ThCs₂Br₄Cl₂ (C2/m, No. 12) by r2SCAN+rVV10 => electron density of states mass 20 m_e, effective density of conduction states at 300 K 2.2e+21 per cm³, distance to the next conduction band 0.15 eV, hole mass 1.7 m_e, hole density of states mass 3.3 m_e, effective density of valence states at 300 K 1.5e+20 per cm³
stannite SnCdAg₂S₄ by r2SCAN+rVV10 => electron density of states mass 0.13 m_e, effective density of conduction states at 300 K 1.2e+18 per cm³, distance to the next conduction band 2.22 eV, hole mass 0.86 m_e, hole density of states mass 1.7 m_e, effective density of valence states at 300 K 5.4e+19 per cm³